Computed values

compound	space group	functional	remark	result
AuBiSe	P3m1	HSE06	-	calculated E_g^SOC 0.00 eV
CdCl₆InNp	P-31c	r2SCAN+U	-	nearest-neighbour bond length d(Cd–Cl) 2.65 Å; nearest-neighbour bond length d(Np–Cl) 2.77 Å; nearest-neighbour bond length d(In–Cl) 3.20 Å
CeAsO3	P21/m	r2SCAN+U	-	effective mass of electrons 7.00 mₑ
GaMoTi₆	P-6m2	r2SCAN	-	Ti–Ti nearest-neighbor distance 2.80 Å; nearest-neighbour bond length d(Ti–Ga) 2.83 Å; nearest-neighbour bond length d(Ti–Mo) 2.83 Å
ordered Ga₁.₇₅Al₀.₂₅O₃	P-1	r2SCAN	-	principal component of the electric field gradient at the aluminum site 0.80 ×10²¹ V/m²; asymmetry parameter of the electric field gradient at Al 0.20; absolute value of the nuclear quadrupole coupling constant of aluminum 2.83 MHz; highest-frequency Al NQR line 0.843 MHz
Ni₂SbSr₅	I4/mcm	r2SCAN	-	total DOS at the Fermi energy calculated with SOC 0.67 per eV per atom
C₅H₈N₆O	P-1	r2SCAN+rVV10	-	ΔH_f -0.27 eV per atom
Br₅Cs₃Mn	I4/mcm	r2SCAN+U+rVV10	-	calculated volume deformation potential of the minimum direct band gap -1.63 eV; d ln μ/d ln V of the magnetic moment μ 0.00; K 13.9 GPa
Cu₃S₄Te	Pmn2₁	r2SCAN	-	average QTAIM atomic volume of Cu 13.3 Å3; average QTAIM atomic volume of Te 25.3 Å3; average QTAIM atomic volume of S 23.2 Å3
CeLa₃O₈Rb₄	R-3m	r2SCAN+U	-	nearest-neighbour bond length d(Ce–O) 2.44 Å; nearest-neighbour bond length d(La–O) 2.46 Å; nearest-neighbour bond length d(Rb–O) 2.98 Å
La₂Mg₃Rh₂	C2/m	r2SCAN	-	stiffness matrix element C11 81.1 GPa; stiffness matrix element C12 57.2 GPa; stiffness matrix element C13 40.9 GPa; stiffness matrix element C22 87.0 GPa; stiffness matrix element C23 61.1 GPa; stiffness matrix element C33 78.8 GPa
F₆K₃Sm	P2₁/c	r2SCAN shifted to the HSE06 gap	4f levels left out	direct optical absorption onset E_onset at 1 μm⁻¹ 8.67 eV; calculated excess of the optical onset over the energy gap 0.05 eV; direct optical absorption onset E_onset at 10 μm⁻¹ 9.47 eV; direct absorption coefficient at 589 nm 0.00 per μm; η_max of an ideal 0.5 μm thick solar cell (direct transitions only) 0.0 %